Calculated properties

| formula | symmetry | system | observed | method | result |
|---|---|---|---|---|---|
| ordered InP0.5As0.5 | #156 | - | - | PBE | minimum optical phonon frequency ω_min at the Γ point (imaginary modes negative) 34.83 1/cm |
| CaHgBi | #216 | - | - | PET-MAD-S 1.6 (machine-learned potential) | minimum optical phonon frequency ω_min at the Γ point (imaginary modes negative) 80.44 1/cm |
| MoTe4Br | - | sheet | - | r2SCAN | minimum optical phonon frequency ω_min at the Γ point (imaginary modes negative) 13.77 1/cm |
| LaNbO4 | I41/a | +1.5% biaxial strain in the (001) plane, other dimensions held | - | PBE | minimum optical phonon frequency ω_min at the Γ point (imaginary modes negative) 98.47 1/cm |
| NiAs-type CrSb | P63/mmc | - | - | MACE-MPA-0 (machine-learned potential) | minimum optical phonon frequency ω_min at the Γ point (imaginary modes negative) 118.9 1/cm |
| Ba2ZrSnO6 | #123 | biaxial ε_∥ = +0.5%, (001) plane | - | PBEsol | minimum optical phonon frequency ω_min at the Γ point (imaginary modes negative) 84.90 1/cm |
| AgCuCr2Se4 | Cm | - | - | MACE-MPA-0 (machine-learned potential) | minimum optical phonon frequency ω_min at the Γ point (imaginary modes negative) 41.33 1/cm |
| In3ScO6 | #146 | - | - | SevenNet-l3i5 (machine-learned potential) | minimum optical phonon frequency ω_min at the Γ point (imaginary modes negative) 125.9 1/cm |
| PtCuAl | #216 | - | - | LDA | minimum optical phonon frequency ω_min at the Γ point (imaginary modes negative) 181.3 1/cm |
| CuAlTi2O6 | #146 | biaxial ε_∥ = -1.2%, (0001) plane | - | PBEsol | minimum optical phonon frequency ω_min at the Γ point (imaginary modes negative) 96.90 1/cm |
| CsCdF3 | Pm-3m | - | - | PET-OMat-S+D3(BJ) (machine-learned potential) | minimum optical phonon frequency ω_min at the Γ point (imaginary modes negative) 78.70 1/cm |
| BaSrZr2O6 | Imm2 | - | - | MACE-MPA-0 (machine-learned potential) | minimum optical phonon frequency ω_min at the Γ point (imaginary modes negative) -35.28 1/cm |
| rock-salt lanthanum antimonide | - | biaxial ε_∥ = -2%, (001) plane | - | PET-OMat-S (machine-learned potential) | minimum optical phonon frequency ω_min at the Γ point (imaginary modes negative) 99.01 1/cm |
| Li3Zn | #139 | - | - | PET-MAD-S 1.6 (machine-learned potential) | minimum optical phonon frequency ω_min at the Γ point (imaginary modes negative) 167.8 1/cm |
| SnSi3 | R3m | on the lattice of GeSi3 | - | SevenNet-0 (machine-learned potential) | minimum optical phonon frequency ω_min at the Γ point (imaginary modes negative) 104.0 1/cm |
| ordered W0.5Mo0.5O3 | #99 | biaxial ε_∥ = -0.8%, (001) plane | - | PET-OMat-S (machine-learned potential) | minimum optical phonon frequency ω_min at the Γ point (imaginary modes negative) -61.22 1/cm |
| α-quartz SiO2 | P3221 | - | electronic permittivity 2.4 (α-quartz), refractive index 1.54 (quartz, at 633 nm), size of the birefringence 0.009 (quartz (amethyst), single crystal) | PBEsol | minimum optical phonon frequency ω_min at the Γ point (imaginary modes negative) 121.3 1/cm; average electronic part of the relative permittivity 2.481; n_∞ (orientational average) 1.575; Δn (n_e − n_o) 0.009 |
| TaNbCN | #156 | - | - | PET-OMat-S (machine-learned potential) | minimum optical phonon frequency ω_min at the Γ point (imaginary modes negative) 155.9 1/cm |
| tetragonal strontium titanate | #140 | biaxial ε_∥ = -3%, (001) plane | - | PBE | minimum optical phonon frequency ω_min at the Γ point (imaginary modes negative) -202.1 1/cm |
| Sr2WTeO8 | #82 | - | - | SevenNet-0 (machine-learned potential) | minimum optical phonon frequency ω_min at the Γ point (imaginary modes negative) 70.07 1/cm |
| orthorhombic perovskite barium titanate | - | - | refractive index 2.395 (orthorhombic, at 589 nm, least principal value); BaTiO3 (P4mm): electronic permittivity 5.8 (square of refractive index) | PBEsol | minimum optical phonon frequency ω_min at the Γ point (imaginary modes negative) -77.67 1/cm; average electronic part of the relative permittivity 6.025; n_∞ (orientational average) 2.455 |
| ordered GeTe0.25Se0.75 | #160 | at 2 GPa | - | PET-OMAD-S (machine-learned potential) | minimum optical phonon frequency ω_min at the Γ point (imaginary modes negative) 54.24 1/cm |
| MnVSi2 | P21 | - | - | MACE-MPA-0 (machine-learned potential) | minimum optical phonon frequency ω_min at the Γ point (imaginary modes negative) 132.6 1/cm |
| NiAs-type SnCu | P63/mmc | +1% uniaxial strain along [0001] | - | PBEsol | minimum optical phonon frequency ω_min at the Γ point (imaginary modes negative) 114.7 1/cm |
| Ga6P5As | Cm | - | - | GFN1-xTB (tight binding) | minimum optical phonon frequency ω_min at the Γ point (imaginary modes negative) 51.02 1/cm |
| Zn2GeHfO6 | #146 | - | - | MACE-MPA-0+D3(BJ) (machine-learned potential) | minimum optical phonon frequency ω_min at the Γ point (imaginary modes negative) 113.8 1/cm |
| GaAlPAs | P3m1 | -1% biaxial strain in the (0001) plane | - | PBEsol | minimum optical phonon frequency ω_min at the Γ point (imaginary modes negative) 50.32 1/cm |
| NaCoCl3 | Cmcm | - | - | MACE-MPA-0 (machine-learned potential) | minimum optical phonon frequency ω_min at the Γ point (imaginary modes negative) 62.35 1/cm |
| AuBiSn2 | #164 | - | - | PET-MAD-S 1.6 (machine-learned potential) | minimum optical phonon frequency ω_min at the Γ point (imaginary modes negative) 33.93 1/cm |
| chalcopyrite BeGeP2 | - | ε_[001] = -1.5%, uniaxial | - | PBEsol | minimum optical phonon frequency ω_min at the Γ point (imaginary modes negative) 129.9 1/cm |
| In2ScBN4 | #8 | - | - | PBEsol | minimum optical phonon frequency ω_min at the Γ point (imaginary modes negative) -490.8 1/cm |
| Zr2InBiTe2 | #115 | - | - | MACE-MPA-0 (machine-learned potential) | minimum optical phonon frequency ω_min at the Γ point (imaginary modes negative) 58.50 1/cm |